First-principles data

r²SCAN gives Rb2N2F [#12] (applied [001]–[010] shear of +3.6%) a calculated band gap of 0.0 eV.